{"formula": "alpha-tin monoxide", "case": "neutral missing tin atom (VSn), biaxially strained by -0.75% in the (001) plane, supercell of 32 atoms, oxygen-rich", "xc": "PBE+D3(BJ)", "formation enthalpy [eV]": -0.58}
{"formula": "MgCdPI", "sg": "P3m1", "case": "neutral missing phosphorus atom (VP), biaxial ε∥ = -1%, (0001) plane in the ordered lattice's basis, cell size 36 atoms, μi at pure-element values", "xc": "DFT-PBE", "remark": "doubtful", "formation enthalpy [eV]": 1.56}
{"formula": "Cd₃SSe₂", "sg": "Cm", "case": "neutral missing cadmium atom (VCd) (site 6 of 6), 36-atom supercell, elemental reference states", "xc": "MACE-MPA-0+D3(BJ) (machine-learned potential)", "formation enthalpy [eV]": 2.26}
{"formula": "GaAl₄As₃Sb₂", "sg": "Cm", "case": "neutral arsenic-on-aluminum antisite defect (AsAl) (site 2 of 4), 30-atom supercell, elemental reference states", "xc": "SevenNet-l3i5+D3(BJ) (machine-learned potential)", "formation enthalpy [eV]": 1.42}
{"formula": "Mg₅Zn₂O₇", "sg": "C2/m", "case": "neutral missing magnesium atom (VMg) (site 3 of 3), 42-atom supercell, elemental reference states", "xc": "DFT-PBE", "formation enthalpy [eV]": 7.24}
{"formula": "Ti5CN4", "sg": "C2/m", "case": "neutral Ti vacancy (next to 2 C and 4 N), 30-atom cell, from the pure elements", "xc": "PET-OMAD-S (machine-learned potential)", "formation enthalpy [eV]": 4.87}
{"formula": "ScVSi₂S₂", "sg": "P4mm", "case": "neutral silicon-on-vanadium antisite defect (Si_V), 24-atom supercell, elemental reference states", "xc": "DFT-PBE", "formation enthalpy [eV]": 2.46}
{"formula": "TaNb₃S₄Se₄", "sg": "P3m1", "case": "neutral sulfur self-interstitial (Sᵢ), 36-atom supercell, elemental reference states", "xc": "rev-vdW-DF2", "remark": "doubtful: it includes the strain energy of another functional's geometry", "formation enthalpy [eV]": 1.51}
{"formula": "Hf₂CN", "sg": "P-3m1", "case": "neutral nitrogen-on-carbon antisite defect (NC), 36-atom supercell, elemental reference states", "xc": "DFT (r2SCAN)", "formation enthalpy [eV]": -2.20}
{"formula": "K2TaNbO6", "sg": "Pm", "case": "neutral O vacancy (site 5 of 5), 30-atom cell, from the pure elements", "xc": "DFT-PBE", "remark": "doubtful: it includes the strain energy of another functional's geometry", "formation enthalpy [eV]": 5.65}
{"formula": "Nb₃S₄", "sg": "P6₃/m", "case": "neutral niobium self-interstitial (Nbᵢ), Nb-rich environment, 28 atoms per supercell", "xc": "DFT-PBE", "formation enthalpy [eV]": 2.15}
{"formula": "strontium hexaboride", "sg": "Pm-3m", "case": "neutral missing boron atom (VB), B-rich environment, 56 atoms per supercell", "xc": "optB88-vdW", "remark": "doubtful: it includes the strain energy of another functional's geometry", "formation enthalpy [eV]": 4.56}
{"formula": "Cd₅HgS₆", "sg": "P3m1", "case": "neutral missing sulfur atom (VS) (site 2 of 6), 36-atom supercell, elemental reference states", "xc": "r2SCAN+rVV10", "remark": "doubtful: it includes the strain energy of another functional's geometry", "formation enthalpy [eV]": 2.96}
{"formula": "cristobalite-type BAsO4", "sg": "I-4", "case": "neutral B vacancy, 30-atom cell, from the pure elements", "xc": "MACE-MPA-0 (machine-learned potential)", "formation enthalpy [eV]": 10.12}
{"formula": "SiGe₅N₈", "sg": "Pm", "case": "neutral missing germanium atom (VGe) (site 3 of 5), 28-atom supercell, elemental reference states", "xc": "DFT (r2SCAN)", "formation enthalpy [eV]": 9.27}
{"formula": "TiAsCl", "sg": "P3m1", "case": "neutral interstitial lithium atom (Liᵢ), +1% biaxial (0001) strain, 27-atom supercell, elemental reference states", "xc": "PBE+D3(BJ)", "formation enthalpy [eV]": -1.35}